DFT results

Crystal, Space group, System, Functional, Formation energy [eV/atom]
GaInAg₂O₄, R3̄m, "(1,1) superlattice", PBEsol, -1.14